Simulation summary

With DFT (PBE), we obtain for tetragonal FeGa$_2$Se$_4$ in I$\bar{4}$2m, #121 a density of states within about 0.2 eV of the Fermi level of 0.280 states/eV per atom, a spin polarisation near the Fermi level of -99.53 % and a largest spin moment on one atom of 3.228 μB.

Calculations on SnPtTe4 in P-3m1 with DFT-LDA yield a density of states within about 0.2 eV of the Fermi level of 0.534 states/eV per atom.

With DFT (PBEsol), we obtain for monoclinic Pd$_2$Au$_3$Ag in C2/m, #12 (+1% biaxial strain parallel to (001)) a density of states within about 0.2 eV of the Fermi level of 0.344 states/eV per atom and a mean in-plane stress, positive in tension of 2.288 GPa.

Calculations on hexagonal molybdenum monoarsenide in P6$_3$/mmc, #194 with DFT (PBE) yield a density of states within about 0.2 eV of the Fermi level of 0.477 states/eV per atom.

Calculations on cubic trizinc diarsenide in Pn$\bar{3}$m, #224 (3 GPa) with RPBE (remark: doubtful) yield a density of states within about 0.2 eV of the Fermi level of 0.126 states/eV per atom.

Calculations on marcasite-type nickel diantimonide with revPBE yield a density of states within about 0.2 eV of the Fermi level of 0.409 states/eV per atom.

With r2SCAN+rVV10, we obtain for Ga4Se3Te3 in C2/m a density of states within about 0.2 eV of the Fermi level of 0.261 states/eV per atom.

Calculations on orthorhombic CoNi$_2$Si$_6$ in Immm, #71 with DFT (PBEsol) yield a density of states within about 0.2 eV of the Fermi level of 0.148 states/eV per atom.

Calculations on Se in Pbam with rev-vdW-DF2 (remark: doubtful) yield a density of states within about 0.2 eV of the Fermi level of 0.556 states/eV per atom, a mean Fermi velocity of 9.413 10⁵ m/s and an energy relative to the C2/m structure of 2.07 meV/atom.

With PBE+D3, we obtain for B2 MgAg in Pm$\bar{3}$m, #221 a density of states within about 0.2 eV of the Fermi level of 0.280 states/eV per atom and a mean Fermi velocity of 13.55 10⁵ m/s.

Calculations on FeSi-type PtAl with DFT (PBE) (remark: doubtful) yield a density of states within about 0.2 eV of the Fermi level of 0.172 states/eV per atom.

With DFT (PBE), we obtain for AuIn3 in Pm-3n (remark: doubtful) a density of states within about 0.2 eV of the Fermi level of 0.406 states/eV per atom.

With DFT (PBE), we obtain for tetragonal iron monoselenide in P4/nmm, #129 (+3% [110] uniaxial strain, lateral dimensions fixed) (remark: doubtful) a density of states within about 0.2 eV of the Fermi level of 0.727 states/eV per atom and a mean Fermi velocity of 2.460 10⁵ m/s.

Calculations on body-centered cubic titanium (2 GPa) with DFT (PBEsol) yield a density of states within about 0.2 eV of the Fermi level of 2.237 states/eV per atom and a mean Fermi velocity of 3.016 10⁵ m/s.

With DFT-LDA, we obtain for orthorhombic IrPtSi$_2$ in Pmn2$_1$, #31 (+1% uniaxial deformation along [100]) a density of states within about 0.2 eV of the Fermi level of 0.131 states/eV per atom.

With rev-vdW-DF2, we obtain for Au4N3Br2Cl in C2 (+1.5% uniaxial strain along [100]) (remark: doubtful) a density of states within about 0.2 eV of the Fermi level of 0.249 states/eV per atom.

Calculations on orthorhombic Pt$_2$PbSi in Pmc2$_1$, #26 with DFT (PBEsol) yield a density of states within about 0.2 eV of the Fermi level of 0.429 states/eV per atom.

With r2SCAN+rVV10, we obtain for trigonal TiMoAlC in P$\bar{3}$m1, #164 (+3% biaxial strain parallel to (0001)) a density of states within about 0.2 eV of the Fermi level of 0.289 states/eV per atom, an energy relative to the unstrained cell of 23.92 meV/atom and a mean in-plane stress, positive in tension of 9.355 GPa.

Calculations on trigonal SnSi$_3$Ge$_4$ in P3m1, #156 with DFT (PBE) yield a density of states within about 0.2 eV of the Fermi level of 0.091 states/eV per atom.

Calculations on rhombohedral RuCoSi$_4$ in R$\bar{3}$m, #166 with LAK yield a density of states within about 0.2 eV of the Fermi level of 0.319 states/eV per atom.

With r2SCAN+rVV10, we obtain for hexagonal zinc germanium dinitride in P$\bar{6}$m2, #187 (1 GPa) a density of states within about 0.2 eV of the Fermi level of 0.356 states/eV per atom.

With DFT-LDA, we obtain for Ag3CuNi2Sn2 in Pm (+2% uniaxial strain along [001], other dimensions held) (remark: doubtful: the average over energy may be far from the value at the Fermi level itself, and can even change the other way) a density of states within about 0.2 eV of the Fermi level of 0.467 states/eV per atom.

With DFT (PBEsol), we obtain for trigonal InBP$_2$ in P3m1, #156 (+3% uniaxial deformation along [0001]) a density of states within about 0.2 eV of the Fermi level of 0.211 states/eV per atom, a mean Fermi velocity of 4.399 10⁵ m/s, an energy relative to the unstrained cell of 10.41 meV/atom and a uniaxial stress, positive in tension of 5.700 GPa.

With DFT (PBE), we obtain for TaW3Ag in Cm (+2% uniaxial strain along [001], other dimensions held) (remark: doubtful: the average over energy may be far from the value at the Fermi level itself, and can even change the other way) a density of states within about 0.2 eV of the Fermi level of 0.660 states/eV per atom.

Calculations on trigonal Al$_2$Pb in P$\bar{3}$m1, #164 with LAK yield a density of states within about 0.2 eV of the Fermi level of 0.453 states/eV per atom and a mean Fermi velocity of 12.57 10⁵ m/s.

Calculations on W3Ag in P2/m (+3% biaxial strain in the (010) plane, other dimensions held) with DFT (PBE) yield a density of states within about 0.2 eV of the Fermi level of 0.735 states/eV per atom, an energy relative to the unstrained cell of 46.03 meV/atom and a mean in-plane stress, positive in tension of 13.92 GPa.

Calculations on Ag3Cu3Sn2 in Pmm2 with AM05 yield a density of states within about 0.2 eV of the Fermi level of 0.270 states/eV per atom.

Calculations on monoclinic ZrMoTe$_4$ in P2/m, #10 with r2SCAN meta-GGA yield a density of states within about 0.2 eV of the Fermi level of 0.644 states/eV per atom.

Calculations on hexagonal Pt$_6$PbSi$_2$ in P$\bar{6}$2m, #189 (fixed Pt$_6$GeSi$_2$ cell) with DFT (PBEsol) yield a density of states within about 0.2 eV of the Fermi level of 0.212 states/eV per atom.

Calculations on trigonal AlB$_3$N$_2$P$_2$ in P3m1, #156 with DFT (PBE) yield a density of states within about 0.2 eV of the Fermi level of 0.163 states/eV per atom.

With r2SCAN+rVV10, we obtain for trigonal NbMoSSe$_3$ in P3m1, #156 a density of states within about 0.2 eV of the Fermi level of 0.461 states/eV per atom.

With PW91, we obtain for tetragonal TiTaW$_2$ in P4/mmm, #123 a density of states within about 0.2 eV of the Fermi level of 1.246 states/eV per atom and a mean Fermi velocity of 4.728 10⁵ m/s.